ordered Zr0.5Hf0.5Si (P21/m) by GGA-PBEsol -> average nearest-neighbor distance at the 7-coordinate Hf site 2.750 Å